Computed values

formula	symmetry	case	functional	result
Al3Ni2Pd	P4/mmm	(101)-oriented surface, 5.5 Å thick	optB86b-vdW	average DOS within approximately ±0.2 eV of the Fermi level 0.540 states/eV per atom
HfCr2CaO6	R3	neutral vacant oxygen site (4-fold site), 40-atom simulation cell	r²SCAN	M_tot per cell 0.000 μ_B; largest local spin magnetic moment μ_spin 2.823 μ_B
Sn3RuLa	I4mm	-	optPBE-vdW	average DOS within approximately ±0.2 eV of the Fermi level 0.442 states/eV per atom
Al5InSb6	P31m	-	HSE06	volume per atom 30.2 Å3/atom